Formula  Space group  Case  Theory  Surface energy σ [J/m2]
CuZn2AlSe4  I-4  (103) surface  r2SCAN  0.6
V6O11  P-1  (001)-oriented surface  r2SCAN  1.1
BeGa2S4  I-42m  (001)-oriented surface  r2SCAN  0.7
Ru2Be2Ga  P4/mbm  (310) surface  r2SCAN  2.4
Ca8N5  F-43m  (311)-oriented surface  r2SCAN+rVV10  0.8
K2LiTa6O12(PO4)3  P1  (111) surface  r2SCAN  0.7
Ga2Te3  Cc  (13-3)-oriented surface  r2SCAN+rVV10  0.5
diopside (CaMgSi2O6)  -  (13-1)-oriented surface  r2SCAN  1.2
ruarsite (RuAsS)  -  (100)-oriented surface  r2SCAN  1.3
CdBeTe2  Pna21  (010) surface, another cut  r2SCAN+rVV10  0.4
Zr5RuSb3  P6_3/mcm  (10-10)-oriented surface  r2SCAN  0.9
Y12Sn5S28  P1  (111)-oriented surface  r2SCAN+rVV10  0.7
CuGe2As3  Cc  (13-1)-oriented surface  r2SCAN+rVV10  0.8
Ti6PtBi  Pm-3  (221) surface  r2SCAN  1.8
Ti2VO5  C2/c  (100)-oriented surface  r2SCAN  1.3
ZrTi4N  C2/c  (11-1)-oriented surface  r2SCAN  2.2